{"formula": "ScSbO4", "sg": "Cmmm", "case": "-2% biaxial strain in the (010) plane", "xc": "r2SCAN0", "theoretical band gap [eV]": 5.00}